Computed values

Hf4NiP (P4/mcc), (101) surface, 4.0 Å film | PET-OMat-S (machine-learned potential) | surface energy per unit area: 1.70 J m⁻²
HfNiGeSi (P21/m), (010) surface, 7.3 Å film | DFT (r2SCAN) (remark: doubtful: it includes the strain energy of another functional's geometry) | surface energy per unit area: 1.83 J m⁻²
Ni$_3$Cu$_2$ (110) (I4/mmm), 5.2 Å film | EAM (force field) | surface energy per unit area: 2.81 J m⁻²
Au$_2$Ag (010) (Immm), 4.1 Å film | PET-OMat-S (machine-learned potential) | surface energy per unit area: 0.88 J m⁻²